Computed values

PBE0-D3(BJ)//ωB97X-D3(BJ) gives electron-impact ion-pair formation from gas-phase LaCl3(NH3) giving LaCl2(NH3)⁺ and Cl⁻ (remark: not checked against measurements) a thermochemical threshold energy at 0 K of 7.16 eV.
PBE0-D3(BJ)//ωB97X-D3(BJ) predicts that the gas-phase reaction e + Co(CO)(NO)(N2) → CO⁺ + Co(NO)(N2) + 2e (remark: not checked against measurements) has a thermochemical threshold energy at 0 K of 15.48 eV.
CCSD(T)//ωB97X-D3(BJ) gives the gas-phase dissociative electron attachment e⁻ + BiF → Bi⁻ + F (remark: not checked against measurements) a thermochemical threshold energy at 0 K of 2.82 eV.
PBE0-D3(BJ)//ωB97X-D3(BJ) predicts that the gas-phase ion-pair formation e⁻ + Ta(NtBu)(NMe2)2 → Ta(NMe2)2⁺ + NtBu⁻ + e⁻ (remark: not checked against measurements; a ground state's spin is unsure) has a thermochemical threshold energy at 0 K of 11.29 eV.
PBE0-D3(BJ)//ωB97X-D3(BJ) gives the gas-phase dissociative electron attachment e⁻ + Mo(EtCp)(CO)(NO) → Mo(CO)(NO)⁻ + EtCp (remark: not checked against measurements) a thermochemical threshold energy at 0 K of 3.22 eV.
CCSD(T)//ωB97X-D3(BJ) predicts that the process TiCl2(NH2)2(g) + e⁻ → TiCl(NH2)2(g) + Cl⁺(g) + 2e⁻ (remark: not checked against measurements; some of this molecule's thresholds have a large triples correction) has a thermochemical threshold energy at 0 K of 17.26 eV.
ωB97M-V//ωB97X-D3(BJ) predicts that the gas-phase dissociative ionization e⁻ + Hf(NMe2)(OH)3 → Hf(NMe2)(OH)2⁺ + OH + 2 e⁻ (remark: not checked against measurements) has a thermochemical threshold energy at 0 K of 11.59 eV.
B2GP-PLYP-D3(BJ)//ωB97X-D3(BJ) gives the dissociative attachment process e + SiCl3(NH3) → Cl⁻ + SiCl2(NH3) in the gas phase (remark: not checked against measurements) a thermochemical threshold energy at 0 K of -1.25 eV.
r²SCAN-D4//ωB97X-D3(BJ) gives the gas-phase ion-pair formation e⁻ + Ta(NEt)H3 → TaH3⁻ + NEt⁺ (rearranged) + e⁻ (remark: not checked against measurements) a thermochemical threshold energy at 0 K of 12.31 eV.
CCSD(T)//ωB97X-D3(BJ) gives the gas-phase DEA channel CF2ClCF2Cl + e⁻ → CF2ClCFCl⁻ (as loosely bound fragments) + F (parent molecule: 1,2-dichlorotetrafluoroethane) (remark: not checked against measurements) a thermochemical threshold energy at 0 K of 2.37 eV.
CCSD(T)//ωB97X-D3(BJ) predicts that the gas-phase dissociative electron attachment e⁻ + GeCp(OH) → GeCp + OH⁻ (remark: not checked against measurements) has a thermochemical threshold energy at 0 K of 2.60 eV.
r²SCAN-D4//ωB97X-D3(BJ) gives the gas-phase dissociative ionization e⁻ + AlH2(SiMe3) → AlH2 + SiMe3⁺ + 2 e⁻ (remark: not checked against measurements) a thermochemical threshold energy at 0 K of 8.97 eV.
CCSD(T)//ωB97X-D3(BJ) gives the gas-phase dissociative ionization e⁻ + AlMe(Me-amd) → Al(Me-amd) + CH3⁺ + 2 e⁻ (Me-amd: N,N'-dimethylacetamidinato) (remark: not checked against measurements) a thermochemical threshold energy at 0 K of 11.81 eV.
r²SCAN-D4//ωB97X-D3(BJ) gives the gas-phase dissociative electron attachment e⁻ + Hdmamp → (CH3)2NCHC(CH3)2OH + H⁻ (parent molecule: 1-dimethylamino-2-methyl-2-propanol) (remark: not checked against measurements) a thermochemical threshold energy at 0 K of 3.00 eV.
PBE0-D3(BJ)//ωB97X-D3(BJ) gives the gas-phase dissociative electron attachment e⁻ + Mo(NtBu)Me → Mo(NtBu)⁻ + CH3 (remark: not checked against measurements) a thermochemical threshold energy at 0 K of 2.23 eV.
CCSD(T)//ωB97X-D3(BJ) gives the gas-phase dissociative electron attachment e⁻ + TaMeCl3 → TaCl3 + CH3⁻ (remark: not checked against measurements; a ground state's spin is unsure) a thermochemical threshold energy at 0 K of 2.70 eV.
CCSD(T)//ωB97X-D3(BJ) predicts that the gas-phase dissociative electron attachment e⁻ + BCl2(OEt) → BCl(OEt)⁻ (as loosely held pieces) + Cl (remark: not checked against measurements) has a thermochemical threshold energy at 0 K of 3.91 eV.
ωB97M-V//ωB97X-D3(BJ) predicts that electron-impact ion-pair formation from gas-phase RuCl2(NH2) giving RuCl(NH2)⁺ and Cl⁻ (remark: not checked against measurements) has a thermochemical threshold energy at 0 K of 8.01 eV.
ωB97M-V//ωB97X-D3(BJ) gives the gas-phase DEA pathway of Rh(SiH3)(CO)2 with Rh(SiH3)(CO)⁻ as the ionic fragment and CO as the neutral fragment (remark: not checked against measurements) a thermochemical threshold energy at 0 K of -0.01 eV.
PBE0-D3(BJ)//ωB97X-D3(BJ) predicts that the gas-phase dissociative ionization e⁻ + Ge(OH)(acac) → Ge(acac) + OH⁺ + 2 e⁻ (acac: acetylacetonato) (remark: not checked against measurements) has a thermochemical threshold energy at 0 K of 17.21 eV.
PBE0-D3(BJ)//ωB97X-D3(BJ) predicts that the process C3F3(g) + e⁻ → CFCCF(g) + F⁺(g) + 2e⁻ (parent molecule: trifluoropropargyl radical) (remark: not checked against measurements; a ground state's spin is unsure) has a thermochemical threshold energy at 0 K of 22.36 eV.
r²SCAN-D4//ωB97X-D3(BJ) predicts that the gas-phase dissociative electron attachment e⁻ + MoO2(NEt2) → MoO2⁻ + NEt2 (remark: not checked against measurements) has a thermochemical threshold energy at 0 K of 1.81 eV.
PBE0-D3(BJ)//ωB97X-D3(BJ) predicts that the gas-phase dissociative ionization e⁻ + Sn(OtBu)4 → Sn(OtBu)3⁺ + OtBu + 2 e⁻ (remark: not checked against measurements) has a thermochemical threshold energy at 0 K of 9.97 eV.
r²SCAN-D4//ωB97X-D3(BJ) gives dissociative electron ionisation of isolated Pd(O2CH) (products: Pd⁺, O2CH, 2 e⁻) (remark: not checked against measurements) a thermochemical threshold energy at 0 K of 11.46 eV.
CCSD(T)//ωB97X-D3(BJ) gives the SnF2I⁻ + F dissociation channel of electron attachment to an isolated SnF3I molecule (remark: not checked against measurements) a thermochemical threshold energy at 0 K of 0.61 eV.
B2GP-PLYP-D3(BJ)//ωB97X-D3(BJ) predicts that the gas-phase ion-pair formation e⁻ + BCl2(acac) → BCl2⁺ + acac⁻ + e⁻ (acac: acetylacetonato) (remark: not checked against measurements) has a thermochemical threshold energy at 0 K of 10.28 eV.
r²SCAN-D4//ωB97X-D3(BJ) gives the gas-phase dissociative electron attachment e⁻ + B(O)Me → BO + CH3⁻ (remark: not checked against measurements) a thermochemical threshold energy at 0 K of 4.73 eV.
B2GP-PLYP-D3(BJ)//ωB97X-D3(BJ) gives electron attachment to an isolated AlH(NiPr2) molecule with dissociation into neutral AlH and the NiPr2⁻ anion (remark: not checked against measurements) a thermochemical threshold energy at 0 K of 1.75 eV.
PBE0-D3(BJ)//ωB97X-D3(BJ) predicts that the dissociative attachment process e + HN3 → H⁻ + NNN in the gas phase (parent molecule: hydrazoic acid) (remark: not checked against measurements) has a thermochemical threshold energy at 0 K of 3.11 eV.
ωB97M-V//ωB97X-D3(BJ) predicts that the gas-phase dissociative ionization e⁻ + iPr-amd → (CH3)2CHNC(CH3)NC(CH3)2⁺ + H + 2 e⁻ (parent molecule: the neutral radical of the N,N'-diisopropylacetamidinato ligand) (remark: not checked against measurements) has a thermochemical threshold energy at 0 K of 9.16 eV.
r²SCAN-D4//ωB97X-D3(BJ) gives electron-impact ion-pair formation from gas-phase S(O)H giving SO⁺ and H⁻ (remark: not checked against measurements) a thermochemical threshold energy at 0 K of 12.31 eV.
B2GP-PLYP-D3(BJ)//ωB97X-D3(BJ) predicts that the gas-phase dissociative electron attachment e⁻ + HfCpMe2 → HfMe2⁻ + Cp (remark: not checked against measurements) has a thermochemical threshold energy at 0 K of 4.22 eV.